{"compound": "amorphous GeS2", "system": "one triplet O2 molecule, at one cell's lowest site, centred 3.1 Å from the nearest atom of the undisturbed glass, closest contact O to S 3.09 Å", "method": "PBE0-D3(BJ) on r²SCAN+rVV10 geometries", "remark": "not checked against measurements; a learned potential made the glass; the search can miss sites where the gas takes an electron or reacts", "E(host + dissolved gas) − E(host) − E(free gas) [eV]": -0.10}
{"compound": "excess Ir atom in non-crystalline HfAl2O5", "system": "charge +2, Fermi level at mid-gap, mean over cells' lowest sites", "method": "DD-PBE0 on r²SCAN geometries", "remark": "not checked against measurements; a learned potential made the glass; the glass settled further in some cells", "solution energy referenced to the isolated Ir atom [eV]": -3.79}